DFT results

At the RPBE//r2SCAN+rVV10 level, the etch step *ZnF + HCl(g) → *ZnF-Cl + H (on 1 F), where Cl is shared with Zn (HCl splitting its H-Cl bond) on fluorinated wurtzite ZnO(0001), with 5.6 bridging F per nm² (at a site with one Zn that starts bonded to O at 1.93, O at 1.93, O at 1.94 and F at 2.07 Å, 1.08 nm² cell) (remark: not checked against measurements; the polar slab has an unscreened field) shows an energy change on forming the product from the separated reactants of -0.53 eV.
At the r2SCAN+rVV10 level, the reaction O-Hf(NEtMe)3* + O → O-HfO(NEtMe)2* + NEtMe (ligand's substitution by a radical; following O-H* + Hf(NEtMe)4 → O-Hf(NEtMe)3* + HNEtMe; the grafted Hf is bonded to two O of the surface) on hydroxylated monoclinic HfO2(-111) surface with terminal and bridging OH densities of 2.3 and 2.3 nm⁻², respectively (slab model with a 1.31 nm² lateral cell) (remark: not checked against measurements) shows a reaction energy with both reactants and products at infinite separation of -2.68 eV and an energy of the separated products relative to the separated reactants, at the best site found of -2.75 eV.